First-principles data

[r²SCAN] tetragonal Ni5CuTe8 [I-4m2]: DOS near E_F (about ±0.4 eV) = 0.601 states/eV per atom
[r²SCAN] monoclinic RuLaSi2(010) slab [P2_1/m], 4.1 Å thick: computed energy band gap = 0.00 eV